Simulation summary

Hf4ZrC4 (I4/m) by DFT-r2SCAN -> mean Bader charge on hafnium atoms 1.81 e, mean Bader charge on zirconium atoms 1.49 e, mean Bader charge on carbon atoms -2.18 e
TiMn5Co6 (Immm) by DFT-r2SCAN -> enthalpy of formation -0.22 eV atom⁻¹
Sc5CoIn4 (P4/mmm) by DFT-r2SCAN -> net spin moment 0.02 μB/atom
YPdIn6 (P4/mmm) by DFT-r2SCAN -> electronic density of states at the Fermi level N(EF) 0.30 per eV per atom